Calculations on the (11-20) surface of Cd2HgSSe2 [P3m1] (4.3 Å film) with DFT-LDA yield an electron affinity of 4.04 eV.

With DFT-LDA, we obtain for a freestanding sheet of As2O3 [C2, monoclinic] (4 layers thick) an electron affinity of 2.59 eV.

With HSE, we obtain for a (010) slab of CsFS2Th [P2_1/m, monoclinic] (t_film = 8.4 Å) an electron affinity of 1.79 eV.

Calculations on a (110) slab of O7V2Y2 [C2/m, monoclinic] (t_film = 10.7 Å) with HISS yield an electron affinity of 2.16 eV.

With HSE, we obtain for a (100) slab of Cs3FH2 [I4/mmm, tetragonal] (t_film = 6.5 Å) an electron affinity of 0.83 eV.

Calculations on a freestanding sheet of Se4SnZr [Cmc2_1, orthorhombic] (2 layers thick) with HSE06+D3(BJ) yield an electron affinity of 3.98 eV.

Calculations on a (001) slab of alpha-BaCu2Se2 (t_film = 5.3 Å) with HSE12s yield an electron affinity of 2.59 eV.

With r²SCAN+D4, we obtain for a freestanding sheet of BiSbSeTe2 [R-3m, rhombohedral] (1 monolayer) (remark: doubtful) an electron affinity of 4.34 eV.